DFT results

Compound, Symmetry, System, Theory, Result, lab value
SrPtAs, P63/mmc, (10-12) surface, r2SCAN+rVV10, surface energy σ 0.95 J/m2, -
trigonal MgZn7O8 (magnesium zinc oxide), P3m1, -, phonons at Γ and the response to a field (r2SCAN), ε_s (AMSET input) 8.5; effective polar optical phonon energy 71 meV, -
AgGaTe2, I-42d, -, DFT-r2SCAN, ρ 5.85 g/cm³; decomposition energy (negative if stable) -42 meV atom⁻¹; E_coh per atom 2.90 eV/atom, "density 6.05 g/cm³ (chalcopyrite, X-ray), cohesive energy 2.81 eV per atom (heat of atomization)"
Gd3ScO6, Ia-3, -, DFT-HSE06, calculated band gap 4.91 eV, -